DFT results

We ran rVV10 on uranium dibismuthide [P4/nmm] (remark: not the ground state) and found that its D(E) averaged from about 0.2 eV below to about 0.2 eV above EF is 2.084 states/eV per atom, its spin polarization near EF is 79.37 % and its maximum local spin moment is 2.042 μ_B. As measured, it has an ordered moment of 2.1 μB (Cu2Sb type, for U, neutron diffraction).

We ran revTPSS on neutral silicon on the carbon site (next to 1 C) in GeSi8C3 [Pmm2] (cell size N_atoms = 24) and found that its D(E) averaged from about 0.4 eV below to about 0.4 eV above EF is 0.103 states/eV per atom.

When a germanium-on-tin substitution in distrontium stannate [P42/ncm] (1-in-4 replacement) is calculated with DFT-PBEsol, the unit-cell edge length a is 5.692 Å, the c-axis lattice parameter is 12.36 Å, the average distance from the dopant site to its 6 nearest neighbors is 1.932 Å and the ΔV_atom/V_atom is -3.250 %.

We ran DFT-r2SCAN on a (110) film of VPd2Cu (about 8 Å thick, with lithium in place of the outermost copper) and found that its vacuum work function is 3.9 eV.

When the neutral cobalt vacancy (site 1 of 3) in V3Co5 [Cmmm] (vanadium-rich, 32 atoms/cell) is calculated with DFT-PBEsol, the formation energy is 1.7 eV.

We ran HISS on the (010) surface of YScO4 [Cm] (8.9 Å film) and found that its E_vac − E_VBM is 5.7 eV.

When the AgBS2 (001) surface [C2/c] (slab thickness = 9.2 Å) is calculated with DFT (LDA) (remark: doubtful: it includes the strain energy of another functional's geometry), the specific surface energy is 0.5 J/m^2.

When HoAu2 [I4/mmm] is calculated with DFT-r2SCAN (remark: doubtful), the D(E) averaged from about 0.2 eV below to about 0.2 eV above EF is 2.034 states/eV per atom, the average electron speed at the Fermi level is 1.480 10⁵ m/s and the spin polarization near EF is -83.93 %.